Calculated properties

When an isolated pair of neutral V and Hf atoms (lowest electronic state found, positive if the Hf end is positive) is calculated with scalar-relativistic r2SCAN, the dipole moment at a separation of 0.7 Å is -1.66 D, the dipole moment at a separation of 0.8 Å is -1.04 D, the dipole moment at a separation of 0.9 Å is -0.49 D, the dipole moment at a separation of 1 Å is -0.34 D, the dipole moment at a separation of 1.1 Å is -0.27 D and the dipole moment at a separation of 1.2 Å is -0.48 D.
We ran HSE06 + transition-state theory with a kT/h prefactor on V_O near the a-Al2O3/a-In3GaZn2O8 interface (2.6 Å into the amorphous In3GaZn2O8 from interface 1, total charge 0, reaction: the O vacancy + H2 → 2 H on its cations) (remark: one path at one site in one model; not checked against measurements) and found that its log10(k_reverse [s⁻¹]) at 125 °C, incl. ZPE is 0.9 and its log10(k_reverse [s⁻¹]) at 400 °C, incl. ZPE is 6.1.
When tetragonal P42/nmc Hf0.5Zr0.5O2 with Mg substituting 3.12% of the cation sites and charge-compensating vacancies on 1.56% of the O sites (ε_xx = ε_yy = -3% referred to the polar phase's (001) plane, this phase's own lowest-energy orientation, one SQS realization, Zr16Hf15MgO63) is calculated with LDA (remark: the same calculation in r2SCAN+rVV10 missed its lab check), the energy relative to the polar orthorhombic Pca2_1 film is -12.5 meV per formula unit.
When Al4Ca (space group I4/mmm) (0.2 at.% excess Ca) is calculated with r2SCAN + transition-state theory with r2SCAN vibrations (remark: this method missed its lab check on diffusion in compounds; a lower path may exist), the E_a(D_f.u., ⊥ c, 300 °C) for net transport of whole formula units, non-tracer is 1.46 eV, the log10[D_f.u. (cm² s⁻¹)] for net mass transport, not tracer diffusion, at 100 °C, ⊥ c is -23.0, the log10[D_f.u. (cm² s⁻¹)] for net mass transport, not tracer diffusion, at 300 °C, ⊥ c is -16.1, the log10[D_f.u. (cm² s⁻¹)] for net mass transport, not tracer diffusion, at 400 °C, ⊥ c is -14.1, the in-plane (basal) D_0 of the net-transport diffusivity of complete formula units, not tracer is 0.0007 cm²/s and the activation volume of the effective mass-transport diffusion coefficient of complete formula units, non-tracer, ⊥ c is 0.68 atomic volumes.
We ran r2SCAN+rVV10 on the reaction O-H* + SiH4 → O-SiH3* + H2 on a-Si2N2O surface with 1.7 NH2 nm⁻², 3.4 OH nm⁻² and 3.4 NH nm⁻² (1.18 nm² surface unit cell) (remark: this method missed its lab check on barriers; its edge-sharing tetrahedra may be unusually reactive; one patch of a glass that a learned potential made; the slab has a lower form) and found that its activation barrier relative to the adsorbed state is 1.39 eV and its energy of the transition state with respect to the separated reactants is 1.08 eV.
When tin adatom on free-standing single-layer 1T-SnSe2 is calculated with HSE06, the favoured charge state q for E_F in the middle of the gap is 1 e, the most positive stable charge state is 2 e and the q_min (stable charge states) is 0.00 e.
We ran r2SCAN-D4//ωB97X-D3(BJ) on gas-phase SH⁺ formation via e⁻ + PCl2(SH) → PCl2 + SH⁺ + 2e⁻ (remark: not checked against measurements) and found that its 0 K thermochemical limit for the reaction is 12.91 eV.
When the reaction [C2H3O2]* + MoO2Cl2 → Cl* + [C2H3O2]MoO2Cl at a full inhibitor layer of acetic acid (bound by AcOH + NH2* → C2H3O2* + NH3; 4.3 per nm²), less one molecule per cell, on a-Si3N4 with 4.3 NH2/nm² and 4.3 NH/nm² (1.16 nm² surface unit cell) is calculated with ωB97M-V//r2SCAN+rVV10 (remark: not checked against measurements; from a constrained structure, not a true saddle; its edge-sharing tetrahedra may be unusually reactive; one patch of a glass that a learned potential made; the slab has a lower form), the energy of the transition state with respect to the separated reactants is 0.52 eV and the activation barrier relative to the adsorbed state is 1.90 eV.